Simulation summary

Compound; Functional; Remark; log10 of the first-order rate coefficient at the high-pressure limit, in s⁻¹, at 200 °C; log10 of the first-order rate coefficient at the high-pressure limit, in s⁻¹, at 300 °C; log10 of the first-order rate coefficient at the high-pressure limit, in s⁻¹, at 400 °C
gas-phase reaction SiCl3(NHMe) → SiHCl3 + HN=CH2; transition-state theory on ωB97M-V//PBE0-D3(BJ); not checked against measurements; -24.7; -18.2; -13.6
gas-phase reaction MoHCl4 → MoCl3 + HCl; transition-state theory on CCSD(T)//PBE0-D3(BJ); "not checked against measurements; the program warned about an electronic state; the products need a change of spin"; 1.8; 4.0; 5.5
gas-phase reaction TeH(NMe2) → Te + HNMe2; transition-state theory on CCSD(T)//PBE0-D3(BJ); "not checked against measurements; the products need a change of spin"; -1.8; 0.8; 2.6
gas-phase reaction Hf(NMe2)3(O2CH) → HfH(NMe2)3 + CO2; transition-state theory on ωB97M-V//PBE0-D3(BJ); not checked against measurements; -7.1; -3.5; -1.0
gas-phase reaction Zn(OEt)2 → ZnH(OEt) + MeCHO; transition-state theory on PBE0-D3(BJ); not checked against measurements; -2.8; 0.0; 2.0
gas-phase reaction InH2(NCO) → InH + HNCO; transition-state theory on PBE0-D3(BJ); not checked against measurements; -7.2; -3.5; -1.0
gas-phase reaction GeH3(vinyl) → GeH2 + C2H4; transition-state theory on ωB97M(2)//PBE0-D3(BJ); not checked against measurements; -13.7; -8.9; -5.6
gas-phase reaction SnH3(nPr) → SnH4 + propene; transition-state theory on PBE0-D3(BJ); not checked against measurements; -22.3; -16.0; -11.6